Calculated properties

RPBE gives tellurium diffusion along the CSL heterointerface of Rh(111) and Al-terminated α-phase Al2O3(0001) (3:1 coincidence cell, rotation angle 30°, Al2O3 strained by -2.2% and -2.2%) (remark: the same calculation in r2SCAN missed its lab check; an idealized interface; the cell's two interfaces act on each other across the thin layer) a migration energy of the Te–vacancy pair on Rh sites along [-101] of 1.75 eV and a migration energy of the Te–vacancy pair on Rh sites along [1-21] of 1.75 eV.